Computed values

formula  system  method  remark  quadrupole coupling C_Q of ¹¹⁵In [MHz]
amorphous InGaZnO4 (cooled at 3 K/ps)  In atom (bonded to 6 O; 3.91 Å from the defect) at an O vacancy holding one H (charge -1; as H on metal; the missing O was bonded to 2 In and 1 Ga; nearest metals Ga at 1.7 Å, In at 1.8 Å, In at 2.2 Å, Ga at 3.3 Å and Zn at 3.5 Å)  LAK on r²SCAN geometries  such values missed their lab check, which had only other elements; a learned potential made the glass; it may ionize in a larger cell; metals trap two of the electrons, and in HSE06 such forms are almost never as stable as charge +1  100